Simulation summary

Within rev-vdW-DF2, PtBiSe (platinum bismuth selenide) [P2_13] is found to have a density of states within about 0.4 eV of the Fermi level of 0.432 states/eV per atom.

GeSiCSn [Pm] was studied in HSE06, where its density of states within about 0.4 eV of the Fermi level equals 0.104 states/eV per atom.

Within HSEsol, Al(In) (site 1 of 3) in In3NAsSb [Imm2] (1 in 15) is found to have a density of states within about 0.4 eV of the Fermi level of 0.116 states/eV per atom.

Within BEEF-vdW, intermetallic Ru2CuAl [P4/mmm] is found to have a density of states within about 0.4 eV of the Fermi level of 0.978 states/eV per atom.

Ga(Ir) in L10 VIr [P4/mmm] (25% Ga) was studied in r2SCAN+SOC, where its density of states within about 0.4 eV of the Fermi level equals 0.884 states/eV per atom.

Within r2SCAN+D3(BJ)-ATM, neutral Hf(V) in HfTiV8Si6 (hafnium titanium vanadium silicide) [C2] (32-atom cell) is found to have a density of states within about 0.4 eV of the Fermi level of 0.713 states/eV per atom.

Within PBEsol, neutral V(Ir) (site 1 of 2) in intermetallic BaLa8Ir4 [P-1] (26-atom cell) is found to have a density of states within about 0.4 eV of the Fermi level of 1.080 states/eV per atom.

Cl(C) (site 3 of 3) in Ta4Nb2C5 (tantalum niobium carbide) [C2/m] (20% Cl) was studied in r²SCAN, where its density of states within about 0.4 eV of the Fermi level equals 0.418 states/eV per atom.

Neutral V(Al) (next to 6 Al, 1 Pt and 7 Rh) in intermetallic Rh5PtAl6 [Cmmm] (36-atom cell) was studied in LDA, where its density of states within about 0.4 eV of the Fermi level equals 0.282 states/eV per atom.

Fe5B2Si [I4/mcm] was studied in r2SCAN+rVV10, where its density of states within about 0.4 eV of the Fermi level equals 0.537 states/eV per atom, its spin polarisation near the Fermi level equals -41.63 % and its largest spin moment on one atom equals 2.593 μB.

A neutral Ge vacancy (site 13 of 14) in SnGe14C [P3m1] (48-atom cell) was studied in PBEsol, where its density of states within about 0.4 eV of the Fermi level equals 0.206 states/eV per atom.

TaNbW2S8 [P-6m2] was studied in LDA, where its density of states within about 0.4 eV of the Fermi level equals 0.362 states/eV per atom.

Within r2SCAN+D3(BJ), Pt substituting for Cu in TiCu2Ga [Fm-3m] (1 in 16) is found to have a density of states within about 0.4 eV of the Fermi level of 0.368 states/eV per atom.

Se substituting for Te (site 3 of 3) in 1T'-TaTe2 [C2/m] (1 in 18) was studied in r2SCAN+D3(BJ), where its density of states within about 0.4 eV of the Fermi level equals 0.371 states/eV per atom.

A neutral vanadium antisite on the Ru site in intermetallic TaVMoRu [P4mm] (32-atom cell) was studied in TASK, where its density of states within about 0.4 eV of the Fermi level equals 0.519 states/eV per atom.

ordered Sn0.5Ge0.5 [Cm] was studied in HSE06, where its density of states within about 0.4 eV of the Fermi level equals 0.043 states/eV per atom.

Ga4AsPSb2 [P-1] was studied in HSE06, where its density of states within about 0.4 eV of the Fermi level equals 0.353 states/eV per atom.

Within r2SCAN-L, Sr3Pd4Bi2Sb2 [P-3m1] is found to have a density of states within about 0.4 eV of the Fermi level of 0.358 states/eV per atom.

Sn(Nb) (site 2 of 4) in intermetallic Nb6WIr [Amm2] (4.17% Sn) was studied in HISS, where its density of states within about 0.4 eV of the Fermi level equals 0.458 states/eV per atom.

Within rVV10, TaW5As6 (tantalum tungsten arsenide) [Amm2] is found to have a density of states within about 0.4 eV of the Fermi level of 0.563 states/eV per atom.

Within HSE06, Cu(Cr) in intermetallic MgCrPd6 [Pmmm] (1 in 4) is found to have a density of states within about 0.4 eV of the Fermi level of 0.532 states/eV per atom, a net spin moment of the cell of 0.075 μB and a largest spin moment on one atom of 3.802 μB.

A neutral In vacancy (3-fold site) in BaPtIn5 [P4/mmm] (28-atom cell) was studied in PBEsol, where its density of states within about 0.4 eV of the Fermi level equals 0.421 states/eV per atom.

Within BEEF-vdW, Pd(Rh) in intermetallic RuRhCo [P3m1] (1 in 9) is found to have a density of states within about 0.4 eV of the Fermi level of 1.298 states/eV per atom, a spin polarisation near the Fermi level of -10.80 % and a largest spin moment on one atom of 1.533 μB.

Sr substituting for Ba (site 1 of 2) in Ba3Hf2InO9 [P-3m1] (1 in 6) was studied in r²SCAN, where its density of states within about 0.4 eV of the Fermi level equals 0.733 states/eV per atom.

Within HSE06, a neutral Ni-on-Au antisite (14-fold site) in BaNi4Au8 [I4/mmm] (26-atom cell) is found to have a density of states within about 0.4 eV of the Fermi level of 0.456 states/eV per atom.

Within HSE06, NiAs-type TiS is found to have a density of states within about 0.4 eV of the Fermi level of 0.362 states/eV per atom.

Within PBEsol+SOC, NbCo5 [F-43m] is found to have a density of states within about 0.4 eV of the Fermi level of 1.450 states/eV per atom, a largest spin moment on one atom of 1.578 μB and a largest orbital moment on one atom, in size of 0.089 μB.

Ag(Cu) in CuHfP2 (copper hafnium phosphide) [P4/nmm] (1 in 8) was studied in r2SCAN+rVV10, where its density of states within about 0.4 eV of the Fermi level equals 0.255 states/eV per atom.

Neutral V(Pt) (site 2 of 5) in intermetallic MoPt12In3 [P4/mmm] (32-atom cell) was studied in r²SCAN, where its density of states within about 0.4 eV of the Fermi level equals 0.602 states/eV per atom.

P(S) in Pd3S (palladium sulfide) [Cmcm] (1 in 8) was studied in HISS, where its density of states within about 0.4 eV of the Fermi level equals 0.271 states/eV per atom.

intermetallic Hf4RhCu [P4/mmm] was studied in SG4, where its density of states within about 0.4 eV of the Fermi level equals 0.724 states/eV per atom.

Within M06-SX, intermetallic BaMgAg2In2 [P-3m1] is found to have a density of states within about 0.4 eV of the Fermi level of 0.373 states/eV per atom.